{"formula": "unmodified TiN (100) surface", "case": "ordered monolayer of the alcohol C4H10O (R-OH → RO* + ½ H2, R = butyl)", "xc": "optB88-vdW on rev-vdW-DF2 geometries", "remark": "not checked against measurements; a small difference, which magnifies errors", "reaction energy per additional molecule as coverage goes from 3.20 to 3.74 nm⁻² (negative if favourable) [eV]": -1.6, "reaction energy per additional molecule as coverage goes from 3.74 to 4.48 nm⁻² (negative if favourable) [eV]": -1.7}
{"formula": "unmodified GaN (10-10) surface", "case": "ordered monolayer of the carboxylic acid C11H5F17O2 (R-COOH → RCOO* + H*, R = 1H,1H,2H,2H-perfluorodecyl, H* on a surface anion)", "xc": "BEEF-vdW on rev-vdW-DF2 geometries", "remark": "not checked against measurements; a small difference, which magnifies errors", "reaction energy per additional molecule as coverage goes from 2.03 to 2.43 nm⁻² (negative if favourable) [eV]": -4.6, "reaction energy per additional molecule as coverage goes from 2.43 to 3.04 nm⁻² (negative if favourable) [eV]": -4.8}
{"formula": "α-quartz SiO2(0001) with 9.7 geminal silanols per nm²", "case": "ordered monolayer of the silanetriol C6H3F5O3Si (O-H* + R-Si(OH)3 → O-Si(OH)2R* + H2O, R = pentafluorophenyl)", "xc": "r2SCAN+rVV10 on rev-vdW-DF2 geometries", "remark": "not checked against measurements; the silanes aren't cross-linked; a small difference, which magnifies errors; at one density or more, includes a rearrangement of the surface", "reaction energy per additional molecule as coverage goes from 2.44 to 3.25 nm⁻² (negative if favourable) [eV]": -0.4}
{"formula": "bare SnO2(110) in the rutile structure", "case": "ordered monolayer of the alcohol C4H10O (R-OH → RO* + H*, R = butyl, H* on a surface anion)", "xc": "BEEF-vdW on rev-vdW-DF2 geometries", "remark": "not checked against measurements; sensitive to the slab's thickness; a small difference, which magnifies errors", "reaction energy per additional molecule as coverage goes from 2.33 to 3.11 nm⁻² (negative if favourable) [eV]": -1.3}
{"formula": "bare Pt(111)", "case": "ordered monolayer of the alkyne C12H5F17 (R-C≡CH → RCC* + ½ H2, R = 1H,1H,2H,2H-perfluorodecyl)", "xc": "rev-vdW-DF2", "remark": "not checked against measurements; a small difference, which magnifies errors", "reaction energy per additional molecule as coverage goes from 2.50 to 3.00 nm⁻² (negative if favourable) [eV]": -2.1, "reaction energy per additional molecule as coverage goes from 3.00 to 3.75 nm⁻² (negative if favourable) [eV]": -0.7}
{"formula": "bare (111)-oriented aluminum surface", "case": "ordered monolayer of the carboxylic acid C7HF5O2 (R-COOH → RCOO* + ½ H2, R = pentafluorophenyl)", "xc": "rev-vdW-DF2", "remark": "not checked against measurements; a thicker slab binds a little more weakly; a small difference, which magnifies errors", "reaction energy per additional molecule as coverage goes from 2.90 to 3.63 nm⁻² (negative if favourable) [eV]": -2.9, "reaction energy per additional molecule as coverage goes from 3.63 to 4.15 nm⁻² (negative if favourable) [eV]": -2.5}
{"formula": "bare wurtzite ZnO(10-10)", "case": "ordered monolayer of the carboxylic acid C13H26O2 (R-COOH → RCOO* + H*, R = dodecyl, H* on a surface anion)", "xc": "rev-vdW-DF2", "remark": "not checked against measurements; a small difference, which magnifies errors", "reaction energy per additional molecule as coverage goes from 2.98 to 3.98 nm⁻² (negative if favourable) [eV]": -2.3, "reaction energy per additional molecule as coverage goes from 3.98 to 4.47 nm⁻² (negative if favourable) [eV]": -2.2}
{"formula": "bare (110)-oriented tantalum surface", "case": "ordered monolayer of the alkyne C14H26 (R-C≡CH → RCC* + ½ H2, R = dodecyl)", "xc": "optB88-vdW on rev-vdW-DF2 geometries", "remark": "not checked against measurements; a small difference, which magnifies errors", "reaction energy per additional molecule as coverage goes from 3.72 to 4.35 nm⁻² (negative if favourable) [eV]": -4.7, "reaction energy per additional molecule as coverage goes from 4.35 to 5.21 nm⁻² (negative if favourable) [eV]": -4.6}